First-principles data

Formula & Symmetry & Method & Result \\
\hline
Co2GaInMn2Ni2 & P-4m2 & r2SCAN meta-GGA & net magnetic moment μ 1.28 μB/atom \\
Br8FeK3Rb3 & C2/m & r2SCAN+U+rVV10 & hole effective mass at 23° from [101] 21 m₀; hole effective mass at 11° from [10−1] 45 m₀; b-axis hole effective mass 48 m₀ \\
Cl9Cs2KMn3 & R3m & r2SCAN+U+rVV10 & mh* (ab plane) 5.2 m₀ \\
Cs2CoFeS4 & Fddd & r2SCAN+rVV10 & spontaneous magnetization 0.051 T; spin polarization ratio at the Fermi level 100 % \\